First-principles data

Compound, System, Theory, Remark, Result
outward diffusion of N at the W(110) surface, "the most weakly bound atom of an adsorbed layer of 10.5 N atoms/nm² (6 per cell), with the others left on the surface, from its most stable site up to 2.15 Å deep to that on the surface", BEEF-vdW + harmonic transition-state theory on rescaled rev-vdW-DF2 geometries and vibrations, not checked against measurements; the saddle leads to a state with another adatom moved, log10 of the rate constant in s⁻¹ (200 °C) 0.6; log10 of the rate constant in s⁻¹ (300 °C) 2.8; log10 of the rate constant in s⁻¹ (400 °C) 4.3
outward N diffusion at NiSi(010) (Ni/Si termination), "axes b < a < c, the most weakly bound atom of an adsorbed layer of 5.2 N atoms/nm² (3 per cell), with the others left on the surface, from its most stable site up to 2.15 Å deep to that on the surface", BEEF-vdW + harmonic transition-state theory on rescaled rev-vdW-DF2 geometries and vibrations, not checked against measurements, log10 of the rate constant in s⁻¹ (200 °C) 11.5; log10 of the rate constant in s⁻¹ (300 °C) 11.8; log10 of the rate constant in s⁻¹ (400 °C) 12.0
H in-diffusion at the Al-terminated (110) surface of γ-TiAl, "indices of the four-atom cell, 1.5 H atoms/nm², from its most stable site up to 2.15 Å deep to that 2.15 to 5 Å deep, no tunneling", rev-vdW-DF2 + harmonic transition-state theory, not checked against measurements, log10 of the rate constant in s⁻¹ (200 °C) 7.1; log10 of the rate constant in s⁻¹ (300 °C) 8.1; log10 of the rate constant in s⁻¹ (400 °C) 8.8
glassy Na2Si2O5, "reaction Na-O + H2 → Na-H + H-O of one molecule with one Na-O bond, at one 2.23 Å bond picked as typical, with the attacked Na bonded to 5 O, and the leaving O to 1 Si and 3 Na at angles of 97°, 97° and 134° to the bond", transition-state theory on r2SCAN+rVV10, not checked against measurements; a learned potential made the glass; other bonds change too; may be several orders of magnitude too high; the search is unsure in glasses with a metal; the attacked bond doesn't fully break; no tunnelling or back reaction, "log10 of the rate constant in s⁻¹ (once the molecule is beside the bond, 25 °C) -20.8; log10 of the rate per bond in s⁻¹ (in equilibrium with the gas at 1 bar, 25 °C) -25.1"
inward diffusion of H at the Si/Ti-terminated Ti5Si3(0001) surface, "the most weakly bound atom of an adsorbed layer of 10.4 H atoms/nm² (5 per cell), with the others left on the surface, from its most stable site up to 2.15 Å deep to that 2.15 to 4.3 Å deep, no tunneling", r2SCAN+rVV10 + harmonic transition-state theory on rescaled rev-vdW-DF2 geometries and vibrations, not checked against measurements; the slab may have a lower magnetic state, log10 of the rate constant in s⁻¹ (200 °C) 8.4; log10 of the rate constant in s⁻¹ (300 °C) 9.2; log10 of the rate constant in s⁻¹ (400 °C) 9.8
inward diffusion of F at the C49-TiSi2(021) surface terminated by Si, "axes a < c < b, 1.2 F atoms/nm², from its most stable site up to 2.37 Å deep to that 2.37 to 4.73 Å deep", RPBE + harmonic transition-state theory on rescaled rev-vdW-DF2 geometries and vibrations, "not checked against measurements; the real surface would probably be partly covered by its own adatoms; a host atom moved far off its site; metastable, as a structure with a displaced host atom lies lower; a lower route may have been missed", log10 of the rate constant in s⁻¹ (200 °C) 1.8; log10 of the rate constant in s⁻¹ (300 °C) 3.7; log10 of the rate constant in s⁻¹ (400 °C) 5.0